DFT results

[DFT-PBEsol] orthorhombic Cr4CoNiB4 in Pmmm, (100) in-plane biaxial strain of +2%, no out-of-plane cell relaxation: density of states within about 0.2 eV of the Fermi level = 0.692 states/eV per atom, energy relative to the unstrained cell = 13.69 meV/atom, mean in-plane stress, positive in tension = 12.31 GPa
[PET-MAD-S 1.6 (machine-learned potential)] CuIn3As2S2 in P-4m2: bulk modulus = 60 GPa
[PBEsol+D3] tetragonal ordered GaAs0.875Sb0.125 in I-42m: calculated smallest direct gap = 0.287 eV
[DFT-PBEsol] hexagonal TiCo6Ge6 in P6/mmm: density of states within about 0.4 eV of the Fermi level = 0.783 states/eV per atom
[DFT-PBEsol] hexagonal CrS in P6_3/mmc (remark: not the ground state): elastic constant C13 = 66.78 GPa, elastic constant C33 = 221.8 GPa, elastic constant C44 = 112.3 GPa, largest spin moment on one atom = 2.213 μB, Poisson's ratio (Hill average) = 0.176, longitudinal speed of sound in a polycrystal = 6.110 km/s; vs observed: CrS (C2/c): ordered moment 3.4 μB (for Cr, 77 K)
[DFT-PBEsol] tetragonal Ti2PdSb3 in P-4m2: density of states within about 0.2 eV of the Fermi level = 0.753 states/eV per atom, shear modulus (Hill average) = 36.37 GPa, Young's modulus (Hill average) = 98.58 GPa, elastic constant C11 = 149.6 GPa, elastic constant C12 = 121.7 GPa, elastic constant C13 = 77.91 GPa
[DFT-PBEsol] Au2CdSiSe3Te in Cm, at 0.5 GPa: bulk modulus = 41 GPa
[r²SCAN0] monoclinic Ag5Se2Cl in C2/m, ε_biax = +0.8% in the (001) plane: calculated band gap = 2.53 eV